DFT results

A 2D form of AlCl3 (+2% biaxial strain in its plane) was studied in r2SCAN meta-GGA, where its ionisation energy equals 8.40 eV.